First-principles data

Task: estimate the PBEsol result for the (11-20) surface plane of NiFe (No. 187) (4.9 Å thick).
Answer: theoretical bandgap 0.00 eV